Q: What does transition-state theory on r2SCAN+rVV10 give for one Ar atom in amorphous SiO2 (at one cell's bottleneck, in a ring of 8 Si and 8 O atoms, centred 2.03 Å from the nearest atom of the undisturbed glass, closest contact Ar to O 2.62 Å) (remark: not checked against measurements; a learned potential made the glass; uncertain by an order of magnitude or more)?
A: The base-10 logarithm of the gas permeability of that cell in mol/(m·s·Pa) at 25 °C in the dilute limit is -34.2, the base-10 logarithm of the gas permeability of that cell in mol/(m·s·Pa) at 200 °C in the dilute limit is -26.8, the base-10 logarithm of the gas permeability of that cell in mol/(m·s·Pa) at 400 °C in the dilute limit is -23.0 and the base-10 logarithm of the gas permeability of that cell in mol/(m·s·Pa) at 900 °C in the dilute limit is -19.2.

Q: What does LAK on r2SCAN geometries give for an H atom (of a hydroxyl; nearest O at 0.980 and 2.28 Å; its O has Zn at 2.13 Å (which has 4 O), In at 2.20 Å (6 O), In at 2.20 Å (5 O)) at an O vacancy holding two H (charge +2; as one H on metal and a hydroxyl; the missing O was bonded to 2 In and 1 Ga; nearest metals Ga at 1.9 Å, In at 2.0 Å, In at 2.3 Å, Ga at 3.3 Å and Zn at 3.6 Å) in a-InGaZnO4 model prepared by cooling at 3 K/ps (remark: such values missed their lab check, which had only other elements; a learned potential made the glass)?
A: The ²H quadrupolar coupling constant (C_Q) is 0.258 MHz and the electric-field-gradient (EFG) asymmetry η is 0.04.